## dibarium trisilicate (Ba2Si3O8) (P2_1/c), gap: HSE06, wavelength: 589, thickness: 500
DFT-r2SCAN results
calculated Kane energy EP of the lowest direct interband transition: 0.39 eV

## Sb2Te2S (R-3m)
r2SCAN+D4 results
calculated Kane energy EP of the lowest direct interband transition: 1.05 eV

## Cu2GaAlTe4 (I-4), gap: HSE06, wavelength: 1550, thickness: 500
DFT-r2SCAN results
calculated Kane energy EP of the lowest direct interband transition: 2.48 eV

## Mg3ZnTe4 (P-43m)
DFT-r2SCAN results
calculated Kane energy EP of the lowest direct interband transition: 8.03 eV

## AgCu6VMo5O24 (P1)
r2SCAN+U results
calculated Kane energy EP of the lowest direct interband transition: 0.02 eV
calculated absorption onset relative to the band gap: 0.01 eV
Δn at 589 nm: 0.103
n at 589 nm: 2.43

## CsAs2Te4 (P-1)
r2SCAN+rVV10 results
calculated Kane energy EP of the lowest direct interband transition: 0.57 eV

## KCu5V3O13 (P-1)
r2SCAN+U results
calculated Kane energy EP of the lowest direct interband transition: 0.00 eV
calculated absorption onset relative to the band gap: 0.17 eV
Δn at 589 nm: 0.092
n at 589 nm: 2.63

## Sb2SeS2 (Pnma)
DFT-r2SCAN results
calculated Kane energy EP of the lowest direct interband transition: 2.12 eV